Computed values

orthorhombic ScNiRuAl (Pmmm) was studied in r2SCAN, where its nearest neighbours (Ni–Al) equals 2.64 Å and its nearest neighbours (Sc–Ru) equals 2.64 Å.